DFT results

r2SCAN molecular dynamics predicts that the Ge PKA in ordered Si0.5Ge0.5 [#216] (144-atom simulation box at 0 K, individual trajectory at recoil energy 24.8 eV, 4 bonded Si neighbours, impulse along [0.75 0.4 1] at 54° to the direction towards one of them, Ge atom 3.7 Å forward along the recoil axis and 1.3 Å off it) has a potential energy over the perfect crystal's (at 668.17 fs) of 12.83 eV.

HSE06 on r2SCAN geometries predicts that a recoiling C atom in SiC [P63mc] (4H polytype, on one of the polytype's inequivalent sites, bonded to 4 Si, 192-atom cell at 0 K, kicked along [0.59 -1 0.41 -0.04], 34° from pointing at a bonded neighbour, on a line that passes 0.4 Å from the C atom 3.0 Å ahead, one trajectory after a recoil of 29.7 eV) (remark: not checked against measurements) has a potential energy over the perfect crystal's (at the trajectory's highest frame) of 26.02 eV.

r2SCAN molecular dynamics gives a recoiling N atom in Si3N4 (β-Si3N4 structure, on a threefold axis, bonded to 3 Si, 182-atom cell at 0 K, kicked about 3° off [11-20], 22° from pointing at a bonded neighbour, on a line that passes 0.2 Å from the N atom 4.8 Å ahead, one trajectory after a recoil of 32.6 eV) a potential energy over the perfect crystal's (at 293.91 fs) of 15.69 eV.

r²SCAN gives the N PKA in AlN [#186] (wurtzite phase, primary knock-on atom with 4 Al nearest neighbors, 192-atom simulation cell, T = 0 K, initial velocity along [-1 0.57 0.43 0.55], 33° from the vector to a nearest neighbor, aimed 1.0 Å wide of the Al atom 1.6 Å ahead, one 20.6 eV recoil event) (remark: not checked against measurements) a potential energy over the perfect crystal's (at the trajectory's highest frame) of 17.62 eV.